Simulation summary

Compound, Symmetry, Case, Functional, Remark, Highest zone-center phonon frequency [cm-1]
C15 ScAl2, Fd-3m, +4.5% biaxial strain in the (001) plane, PET-OMat-S (machine-learned potential), without LO-TO splitting, 414
Mn2PtPd2Ni3, Pmm2, -, PET-OMat-S (machine-learned potential), without LO-TO splitting, 250
orthorhombic ordered Hf₀.₅Zr₀.₂₅Ti₀.₂₅O₂, C222, "(001) biaxial strain, ε = +0.5%", r2SCAN, without LO-TO splitting, 833
tetragonal TaWO₄, I4₁md, -, PET-OMat-S (machine-learned potential), doubtful: it relaxed to a cell whose proportions differ from the given one's by over 8%; without LO-TO splitting, 785